formula	space group	method	near-Fermi-level density of states (DOS, window half-width ≈ 0.4 eV) [states/eV per atom]
BaLaRu2Ge2	P4mm	PBEsol	0.666